| compound | system | functional | remark | result |
|---|---|---|---|---|
| Σ59 (7-13)[11-2] symmetric tilt grain boundary in diamond-cubic Ge | - | PBEsol | not checked against measurements | grain boundary energy per unit area 0.542 J/m^2 |
| clean RuAl(110) | N atom (bonded to 2 Ru and Al of the surface) of reacted NF3 (split into N (on Al and Ru) and 3 × F (on Al and Ru)), coverage 1.00 per nm² | PBEsol ΔSCF on r²SCAN+rVV10 geometries | its lab check passed, but had no case like this; other products may be lower | Fermi-referenced N 1s XPS binding energy calibrated to a single measured peak 397.27 eV |